DFT results

compound & space group & system & theory & result \\
\hline
(11$\bar{2}$0)-oriented GaAl$_{2}$P$_{3}$ surface & P3m1, No. 156 & 9.7 Å film & DFT-PBEsol & mean distance to the closest neighbouring atom 2.340 Å; separation of the film's two opposite outermost atomic planes 8.109 Å; minimum atomic pair distance r$_{min}$ 2.314 Å \\
(001)-oriented MnP-type nickel monosilicide surface & Pnma, No. 62 & 13.8 Å film & DFT-PBEsol & mean distance to the closest neighbouring atom 2.259 Å; separation of the film's two opposite outermost atomic planes 12.32 Å; minimum atomic pair distance r$_{min}$ 2.222 Å \\
Mo$_{4}$S$_{5}$SeTe$_{2}$ & Cm, No. 8 & free-standing 2D crystal, 2 layers & r2SCAN+D3(BJ) & mean distance to the closest neighbouring atom 2.461 Å; height difference Δz between the highest and lowest atoms 10.23 Å; average layer spacing d$_{avg}$ 6.641 Å \\
(010)-oriented TiTaSi$_{4}$ surface & Amm2, No. 38 & 3.5 Å film & DFT-PBEsol & mean distance to the closest neighbouring atom 2.471 Å; separation of the film's two opposite outermost atomic planes 3.211 Å; minimum atomic pair distance r$_{min}$ 2.372 Å \\
InAl2P2As & Imm2 & (100) surface, 4.0 Å film & DFT-PBEsol & mean distance to the closest neighbouring atom 2.358 Å; separation of the film's two opposite outermost atomic planes 2.637 Å; minimum atomic pair distance r$_{min}$ 2.298 Å \\
FeCoB & Fmmm & (110) surface, 3.6 Å film & DFT-PBEsol & mean distance to the closest neighbouring atom 1.957 Å; separation of the film's two opposite outermost atomic planes 2.440 Å; minimum atomic pair distance r$_{min}$ 1.826 Å \\
Ge$_{4}$H & - & free-standing 2D crystal, with F for the outermost H & DFT-PBE & mean distance to the closest neighbouring atom 2.191 Å; height difference Δz between the highest and lowest atoms 14.19 Å; nearest-neighbour distance from a substitution site to the rest of the slab 1.753 Å \\
(100)-oriented NbAsP surface & C2/m, No. 12 & 8.0 Å film & DFT-PBE & mean distance to the closest neighbouring atom 2.571 Å; separation of the film's two opposite outermost atomic planes 6.055 Å; minimum atomic pair distance r$_{min}$ 2.454 Å \\
SnSSe & C2/m, No. 12 & free-standing 2D crystal, 2 layers & PBE+D3(BJ) & mean distance to the closest neighbouring atom 2.634 Å; height difference Δz between the highest and lowest atoms 9.220 Å; average layer spacing d$_{avg}$ 5.950 Å \\
Ru2Ni2SiGe & P3m1 & (11-20) surface, 6.2 Å film & DFT-PBE & mean distance to the closest neighbouring atom 2.427 Å; separation of the film's two opposite outermost atomic planes 4.465 Å; minimum atomic pair distance r$_{min}$ 2.351 Å \\
FePtNi2 & Pmmm & (110) surface, 6.3 Å film & DFT-PBEsol & mean distance to the closest neighbouring atom 2.484 Å; separation of the film's two opposite outermost atomic planes 4.250 Å; minimum atomic pair distance r$_{min}$ 2.445 Å \\
(100)-oriented Ti$_{2}$CSi surface & Pmn2$_{1}$, No. 31 & 7.5 Å film & DFT-PBE & mean distance to the closest neighbouring atom 2.111 Å; separation of the film's two opposite outermost atomic planes 5.976 Å; minimum atomic pair distance r$_{min}$ 1.931 Å \\